Computed values

Within r2SCAN, Sr₂CuPoO₆ in I4/m is found to have a calculated bandgap of 0.08 eV.